tetragonal rutile stannic oxide, C replacing O ($\mathrm{C_{O}}$), charge state +4, C relaxed off-center, resembling an interstitial–vacancy pair by HSE06 hybrid DFT => distance from C to O (the 3 nearest O among the neighbors of C and of its starting site) 1.29 Å, distance from C to O (the 4th nearest O among the neighbors of C and of its starting site) 2.58 Å, distance from C to Sn (the nearest Sn among the neighbors of C and of its starting site) 2.73 Å, distance from C to Sn (the 2nd nearest Sn among the neighbors of C and of its starting site) 3.65 Å, distance from C to Sn (the 3rd nearest Sn among the neighbors of C and of its starting site) 5.04 Å
MgO (space group Fm-3m), C on O's site, charge +4, C relaxed off the site, like an interstitial beside a vacancy by HSE06 hybrid DFT => distance from C to O (the 3 nearest O among the neighbors of C and of its starting site) 1.45 Å, stretching force constant between C and O (the 3 nearest O among the neighbors of C and of its starting site) 12.4 eV/Å², distance from C to Mg (the 3 nearest Mg among the neighbors of C and of its starting site) 2.12 Å, stretching force constant between C and Mg (the 3 nearest Mg among the neighbors of C and of its starting site) 7.9 eV/Å², distance from C to Mg (the 4th nearest Mg among the neighbors of C and of its starting site) 2.20 Å, stretching force constant between C and Mg (the 4th nearest Mg among the neighbors of C and of its starting site) 6.4 eV/Å²
α-gallia, C replacing Ga ($\mathrm{C_{Ga}}$), q = +1, C displaced from the lattice site after relaxation by r2SCAN meta-GGA => distance from C to O (the 3 nearest O among the neighbors of C and of its starting site) 1.30 Å, stretching force constant between C and O (the 3 nearest O among the neighbors of C and of its starting site) 28.7 eV/Å², distance from C to O (the 4th to 6th nearest O among the neighbors of C and of its starting site) 2.87 Å, stretching force constant between C and O (the 4th to 6th nearest O among the neighbors of C and of its starting site) -0.6 eV/Å²
monoclinic ZrO2 (space group P21/c), C on Zr's site, neutral, C relaxed off the site, like an interstitial beside a vacancy by HSE06 hybrid DFT => distance from C to O (the 4th nearest O among the neighbors of C and of its starting site) 2.57 Å, stretching force constant between C and O (the 4th nearest O among the neighbors of C and of its starting site) -0.4 eV/Å², distance from C to Zr (the nearest Zr among the neighbors of C and of its starting site) 2.58 Å, stretching force constant between C and Zr (the nearest Zr among the neighbors of C and of its starting site) 8.1 eV/Å², distance from C to O (the 5th nearest O among the neighbors of C and of its starting site) 3.10 Å, stretching force constant between C and O (the 5th nearest O among the neighbors of C and of its starting site) -1.0 eV/Å²
baddeleyite-type hafnium dioxide, C replacing Hf ($\mathrm{C_{Hf}}$), charge state -4, C relaxed off-center, resembling an interstitial–vacancy pair by r2SCAN meta-GGA => distance from C to O (the nearest O among the neighbors of C and of its starting site) 1.46 Å, stretching force constant between C and O (the nearest O among the neighbors of C and of its starting site) 9.7 eV/Å², distance from C to O (the 2nd nearest O among the neighbors of C and of its starting site) 1.46 Å, stretching force constant between C and O (the 2nd nearest O among the neighbors of C and of its starting site) 11.3 eV/Å², distance from C to Hf (the nearest Hf among the neighbors of C and of its starting site) 2.20 Å, stretching force constant between C and Hf (the nearest Hf among the neighbors of C and of its starting site) 11.3 eV/Å²
cubic indium sesquioxide, C replacing O ($\mathrm{C_{O}}$), charge state +4, C relaxed off-center, resembling an interstitial–vacancy pair by DFT (PBEsol) => distance from C to O (the nearest O among the neighbors of C and of its starting site) 1.28 Å, distance from C to O (the 2nd nearest O among the neighbors of C and of its starting site) 1.30 Å, distance from C to In (the nearest In among the neighbors of C and of its starting site) 2.23 Å, distance from C to In (the 2nd nearest In among the neighbors of C and of its starting site) 2.64 Å, distance from C to In (the 3rd nearest In among the neighbors of C and of its starting site) 3.00 Å, distance from C to In (the 4th nearest In among the neighbors of C and of its starting site) 3.17 Å
bromellite (beryllia), C replacing Be ($\mathrm{C_{Be}}$), charge state +2 by r2SCAN meta-GGA => distance from C to O (the 3 nearest O) 1.42 Å, stretching force constant between C and O (the 3 nearest O) 9.3 eV/Å², distance from C to O (the 4th nearest O) 1.43 Å, stretching force constant between C and O (the 4th nearest O) 8.4 eV/Å²